Simulation summary

Formula; Space group; Functional; Formation energy [eV per atom]
trigonal SrTiP2O8; P-3m1; DFT-PBEsol; -2.8
Hg4S3Se; P-4m2; N12; -0.1